Calculated properties

* F_i in a-In-Ga-Zn-O (In:Ga:Zn = 1:2:1), fluoride site at q = -1, bond lengths F–Ga 2.01 Å and F–In 2.40 Å, EF at the CBM, referenced to ½F2: HSE06 (remark: a learned potential made the glass; not checked against measurements; one site in one model) E^f (q = -1) -3.18 eV
* Si(110) with a monolayer of H (one on each outermost Si atom), etch step (*Si)(*SiH)2SiH + F2(g) → (*SiH)2SiHF + *SiF (F2 breaking the Si-Si back bond), simulation cell of 1.25 nm²: HSE06-D3(BJ)//r2SCAN+rVV10 (remark: not checked against measurements) relative energy of the product (separated reactants = 0) -6.91 eV
* the Si adatom on Rh/Si-terminated B20 RhSi(100), ideal cut, lowest-energy termination: RPBE + transition-state theory with r2SCAN vibrations (remark: the same calculation in r2SCAN missed its lab check on pure metals' adatoms) log₁₀ D for surface migration of the defect along the faster of two orthogonal directions at 300 °C (D in cm²/s) -5.7, common logarithm of the thickness–diffusivity product δD (cm³/s) for surface mass transport at 100 °C, stoichiometric crystal, faster of two perpendicular surface directions -29.0, common logarithm of the thickness–diffusivity product δD (cm³/s) for surface mass transport at 300 °C, stoichiometric crystal, faster of two perpendicular surface directions -22.0, common logarithm of the thickness–diffusivity product δD (cm³/s) for surface mass transport at 400 °C, stoichiometric crystal, faster of two perpendicular surface directions -20.1
* amorphous TiO2 with 4.1 OH/nm², reaction Ru(tmm)(CO)3 → Ru(tmm)(CO)2* + CO (Ru(tmm)(CO)3 = tricarbonyl(trimethylenemethane)ruthenium) at a full inhibitor layer of trimethoxy(propyl)silane (bound by Si(nPr)(OMe)3 + H* → SiC5H13O2* + CH4O; 2.0 per nm²), less one molecule per cell,, A = 1.46 nm² per cell: rev-vdW-DF2//r2SCAN+rVV10 (remark: not checked against measurements; one patch of a glass that a learned potential made) reaction energy before product desorption, relative to the separated reactants 0.96 eV, reaction energy between isolated reactants and isolated products 1.15 eV
* 3C-SiC, Sn(i) migration, path: the lowest for long-range travel, charge +4: HSE06 (remark: a rival form or path lies close; not checked against measurements) volume of migration, defined as +∂Em/∂p 1.8 Å^3, dE_m/dε for in-plane biaxial strain, (001) plane (ε > 0 in tension, min. over orientations) -182 meV/%, strain derivative of the migration barrier for biaxial strain in the (001) plane (tensile positive), maximum over orientations 38 meV/%, lowest (signed) strain coefficient of the migration energy among orientations, under uniaxial tension along [110] -190 meV/%, highest change in migration barrier per unit tensile strain over all orientations, uniaxial stress along [110] 83 meV/%
* two-atom system of uncharged I and Xe in free space, lowest state identified, atoms colliding head-on, vs. initial relative kinetic energy: scalar-relativistic LDA (remark: not checked against measurements) r_min(E = 1000 eV) 0.750 Å, r_min(E = 3000 eV) 0.537 Å
* cubic rocksalt (B1) Al0.83Sc0.17N with 16.7% lutetium substitution on the cation sublattice, no applied stress, one SQS realization with cell contents Al32Sc8Lu8N48: PBEsol (remark: not checked against measurements) a lattice parameter 4.267 Å
* supported Al_3 cluster on bare MgO(100), lowest total energy among the structures sampled, no cluster-surface reaction: PBEsol (remark: the same calculation in r2SCAN+rVV10 missed its lab check) binding energy per atom relative to isolated adatoms (positive = bound) 0.92 eV, adatom detachment energy (one atom, final state an isolated adatom) 1.37 eV, E_f/atom, referenced to the bulk metal 1.49 eV, mean adsorption energy per atom relative to free atoms (positive = exothermic) 2.32 eV